First-principles data

| formula | space group | system | theory | remark | result |
|---|---|---|---|---|---|
| GaP (gallium monophosphide) | - | Li-on-Ga substitution, charge -1, spin 1/2, about C3v symmetry, nucleus: Ga with 4 P at 2.34 to 2.38 Å, 2.34 Å from the atom with the most spin, mean of 3 alike | hybrid DFT (HSE06) | the isotropic part lacks core polarization | ⁶⁹Ga A-tensor eigenvalue of least magnitude -48.5 MHz; ⁶⁹Ga principal hyperfine coupling constant (second largest in magnitude) -54.2 MHz; principal value of A(⁶⁹Ga) with the greatest magnitude -57.9 MHz |
| Cu | Fm-3m | cleavage through a sheet of Si on Cu sites in the (100) plane, 3.92 Si per nm² or 1 per 4 primitive cells of the plane, neutral cell, cut between atomic planes 1.79 Å apart | DFT (r2SCAN) | - | tensile stress across the cleavage plane when rigidly opened by 0.25 Å 18.1 GPa; tensile stress across the cleavage plane when rigidly opened by 0.45 Å 22.4 GPa; tensile stress across the cleavage plane when rigidly opened by 0.55 Å 23.0 GPa; tensile stress across the cleavage plane when rigidly opened by 0.65 Å 22.5 GPa; tensile stress across the cleavage plane when rigidly opened by 0.9 Å 19.5 GPa; tensile stress across the cleavage plane when rigidly opened by 1.4 Å 11.7 GPa |
| ZrN (zirconium(III) nitride) | Fm-3m, #225 | stretched along [100] with all other stress components relaxed to a constant 4 GPa hydrostatic pressure, stress and strain in excess of their hydrostatic values | DFT (r2SCAN) | - | Zr-N bond length (most elongated bond of this type) under a tensile strain of 0% 2.282 Å; Zr-N bond length (most elongated bond of this type) under a tensile strain of 1% 2.305 Å; Zr-N bond length (most elongated bond of this type) under a tensile strain of 2.5% 2.339 Å; Zr-N bond length (most elongated bond of this type) under a tensile strain of 5% 2.396 Å; Zr-N bond length (most elongated bond of this type) under a tensile strain of 7.5% 2.453 Å |
| otherwise H-covered Ge(001)-2×1 | - | reaction Ga(C2H5)3(g) → Ga(C2H5)2* + C2H5* (dissociative adsorption) at the two atoms of one dimer (bare Ge and bare Ge), 2.56 nm² cell | transition-state theory on r2SCAN+rVV10 | this method missed its lab check on barriers | log10[k(300 °C)/s⁻¹], starting from the adsorbed state 8.3; log10[k(400 °C)/s⁻¹], starting from the adsorbed state 8.9; log10[k(500 °C)/s⁻¹], starting from the adsorbed state 9.4 |
| otherwise clean GaAs(001)-β2(2×4) | - | reaction SiH3* → SiH2* + H* (decomposition of an adsorbed fragment; the group's H moves to a surface As atom that is three or more bonds from its site, and its Si atom bonds to a surface Ga atom that is two bonds from its site) at a threefold atom at the trench's edge and the dimer atom that it bears (Ga-SiH3 and As-H), 2.55 nm² cell | r2SCAN+rVV10 | not checked against measurements | energy of reaction 0.90 eV |
| TiN(100) at zero adsorbate coverage | - | etch step CF4(g) → CF3 (on 2 Ti) + F (on 1 Ti) (CF4 breaking its C-F bond), 1.16 nm² supercell | r2SCAN+rVV10 | - | fluorine-carbon distance in the transition-state geometry, for the bond that breaks 1.72 Å; minimum possible magnitude of the TS imaginary frequency 591 cm^-1 |
| Si(110) surface with its remaining dangling bonds terminated by H | - | reaction GeH3* → GeH* + H2(g) (elimination from an adsorbed fragment; the group's H leaves with one of its own H atoms) at two bonded surface atoms (Ge-GeH3 and Ge-H), 1.25 nm² supercell | transition-state theory on HSE06-D3(BJ)//r2SCAN+rVV10 | not checked against measurements; a higher saddle may lie on the way; the surface rearranged as it relaxed | decadic logarithm of the kinetic constant for passing over the barrier, k in s⁻¹, at 400 °C 0.5; decadic logarithm of the kinetic constant for passing over the barrier, k in s⁻¹, at 600 °C 3.5; decadic logarithm of the kinetic constant for passing over the barrier, k in s⁻¹, at 800 °C 5.3; decadic logarithm of the kinetic constant for passing over the barrier, k in s⁻¹, at 1000 °C 6.6 |
| amorphous Ga2O3 | - | H atom (of a hydroxyl; nearest O at 0.966 and 2.57 Å; its O has Ga at 1.96 Å (which has 5 O), Ga at 1.97 Å (6 O), Ga at 2.33 Å (5 O)) at interstitial H (charge -1; as a hydroxyl; nearest metals Ga at 2.5 Å, Ga at 2.6 Å, Ga at 2.9 Å, Ga at 3.2 Å and Ga at 3.2 Å) | LAK on r2SCAN geometries | such values missed their lab check, which had only other elements; a learned potential made the glass; it may ionize in a larger cell; metals trap two of the electrons | ²H quadrupole coupling constant C_Q 0.296 MHz; ηQ 0.05 |